transition-state theory on HSE06-D3(BJ)//r2SCAN+rVV10 gives the reaction O-ZrCl3* + H2O → O-ZrCl2(OH)* + HCl (co-reactant's ligand exchange; following O-H* + ZrCl4 → O-ZrCl3* + HCl; the grafted Zr is bonded to one O and one OH of the surface) on α-cristobalite SiO2(101) terminated by 4.9 non-geminal single silanol groups per nm² (1.63 nm² surface cell) (remark: r2SCAN+rVV10 missed its lab check on barriers; the products lie above the transition state) a log₁₀ of the rate of crossing the barrier from the gas, per free site, in s⁻¹, at p = 1 Torr and T = 200 °C of 2.2, a log₁₀ of the rate of crossing the barrier from the gas, per free site, in s⁻¹, at p = 1 Torr and T = 300 °C of 2.3, a log₁₀ of the rate of crossing the barrier from the gas, per free site, in s⁻¹, at p = 1 Torr and T = 400 °C of 2.5, a log10 of the rate constant in s⁻¹ from the adsorbed state at 100 °C of 1.3, a log10 of the rate constant in s⁻¹ from the adsorbed state at 200 °C of 4.0 and a log10 of the rate constant in s⁻¹ from the adsorbed state at 300 °C of 5.7.
HSE06 gives a vacancy of Hf next to a vacancy of O in HfSiO4 in I41/amd (charge -3, spin 1/2, about Cs symmetry, nucleus: O with 1 Si at 1.63 Å and 2 Hf at 2.12 to 2.26 Å, 1.63 Å from the atom with the most spin, mean of 2 alike) an integrated p spin density inside the atomic PAW sphere of 0.044 electrons.
r2SCAN gives a free-standing 4.95 nm thick (111) film of Cu in Fm-3m (24 atomic layers, 300 K, current along [1-21]) (remark: not checked against measurements) a Sharvin conductance per unit width of 68.7 G₀/nm, a ballistic Landauer conductance per cross-sectional area G/A of 1.07 ×10¹⁵ S/m², a conductance per unit cross section relative to bulk in the ballistic limit of 0.952 and a fraction of bulk conductivity at the same constant scattering time of 0.928.
r2SCAN+rVV10 with HSE06 band edges gives Sn on As's site in zinc-blende InAs in F-43m (in the growth that favours it most, with chemical potentials relative to the elements of 0 eV for Sn and -0.72 eV for As) (remark: not checked against measurements) a formation energy (charge 0, Fermi level at VBM) of 1.01 eV, a formation energy (charge -1, Fermi level at VBM) of 1.42 eV and a defect formation energy with EF halfway between the VBM and CBM of 1.01 eV.
PBEsol predicts that wurtzite GaN with La on 4.17% of the cation sites (stress-free, one quasi-random Ga46La2N48 cell) (remark: not checked against measurements) has a longitudinal wave velocity along the c axis at constant electric displacement of 7.57 km/s.
rev-vdW-DF2//r2SCAN+rVV10 predicts that the reaction O-H* + SnCl4 → O-SnCl3* + HCl on a-Al2O3 (7.2 OH/nm²) (1.11 nm² supercell) (remark: r2SCAN+rVV10 missed its lab check on barriers; one patch of a glass that a learned potential made; other bonds change too; the products lie above the transition state; the slab has a lower form) has an activation barrier from the adsorbed state of 0.53 eV and a TS energy relative to separated reactants of -0.71 eV.
r2SCAN gives a nearest-neighbor Nb(Zr)–Si(Zr) pair in baddeleyite (zirconium(IV) oxide) (charge -1, C1 symmetry, local vibrational mode: the highest of 2, mainly a stretch of O-Si) a mode kinetic energy fraction on O at 1.64 Å from the defect's Si of 0.72, a fractional contribution of the defect's silicon atom to the kinetic energy of the mode of 0.18 and a mode kinetic energy fraction on O at 1.70 Å from the defect's Si of 0.05.
HSE06 gives a nearest-neighbor Ga(Si)–Sn(Si) pair in diamond cubic elemental silicon in Fd-3m (charge 0, spin 1/2, about C3v symmetry, nucleus: Si with 4 Si at 2.35 to 2.36 Å, 5.94 Å from the atom with the most spin, mean of 3 alike) (remark: probably depends on the cell's size; the isotropic part lacks core polarization) a Fermi-contact hyperfine coupling a for silicon-29 of -3.09 MHz and a b(²⁹Si) (A∥ = a + 2b) of -1.78 MHz.
r2SCAN+rVV10 gives the reaction PH3(g) → PH2* + H* (dissociative adsorption) at the two atoms of one dimer (bare Si and bare Si) on clean Si(001)-2x1, one P in the nearest non-bonded like site of the top layer (2.36 nm² surface cell) (remark: not checked against measurements) a reaction energy with the separated reactants as the zero of energy, to the product of -2.43 eV.
HSE06 + transition-state theory with a kT/h prefactor predicts that a Si dangling bond (backed by one Ge, one O and one Si) near the interface of HfO2/SiO2 on Si0.5Ge0.5(001) strained to Si (0.7 Å into the Si0.5Ge0.5 from interface 1, the upper (001) face of Si0.5Ge0.5 against SiO2, total charge 0, reaction: Si• + H2O → Si-OH + H) (remark: one path at one site in one model; the molecule starts bonded to another atom; the released atom ends up bonded, not free; not checked against measurements) has a base-10 logarithm of the zero-point-corrected forward rate in s⁻¹ at 125 °C of -12.9 and a base-10 logarithm of the zero-point-corrected forward rate in s⁻¹ at 400 °C of -2.1.
ωB97M-V//r2SCAN+rVV10 predicts that the reaction SiH4(g) + Cl* → SiH3* + HCl(g) (exchange with a surface group; the two bonds swap partners) at a surface Ge atom next to Si on Cl-covered Si(001)-2×1 (2.36 nm² cell) (remark: not checked against measurements; includes a rearrangement after desorption; other bonds change too) has a desorption energy of the gaseous product of -0.07 eV.
PBE0-D3(BJ)/SMD//B3LYP-D4 predicts that the Si(NH2)2F-NHSiH3 + HF reaction in water (Si–N bond breaking, silicon nitride cluster model) (2 extra explicit H2O, [etchant] = 1 M, associative pathway) (remark: this method missed its lab check) has a relative Gibbs energy of the pre-reactive complex (25 °C, separated reactants as zero) of 15.8 kJ/mol, a Gibbs free energy at 25 °C of adduct intermediate Int1 referenced to the infinitely separated reactants of -49.5 kJ/mol, a G_rel of TS2 (Si–O forming, 2 × H transfer, 25 °C, zero at isolated reactants) of 7.6 kJ/mol, a second-intermediate free energy referenced to the free reactants (adduct, 25 °C) of -76.7 kJ/mol, a G(INT3, adduct) − G(separated reactants) at 25 °C of -31.3 kJ/mol and a ΔG(isolated reactants → H-transfer TS4) at 25 °C of -31.0 kJ/mol.